Simulation summary

Formula  Symmetry  System  Method  ¹⁷O C$_Q$ [MHz]  Voronoi spin population of the atom [electrons]
m-HfO$_2$  -  aluminum–tantalum defect pair (AlHf–TaHf), charge -1, spin 1/2, about C1 symmetry, nucleus: O with 1 Ta at 2.02 Å and 2 Hf at 2.09 to 2.12 Å, 2.02 Å from the atom with the most spin  r2SCAN on HSE06 geometries  -1.32  0.026
monoclinic O$_2$Zr  P2$_1$/c  palladium incorporated on the zirconium sublattice (PdZr), charge -1, spin 1/2, about C1 symmetry, nucleus: O with 3 Zr at 2.15 to 2.36 Å and 1 Pd at 2.19 Å, 2.19 Å from the atom with the most spin  r2SCAN on HSE06 geometries  -3.39  0.011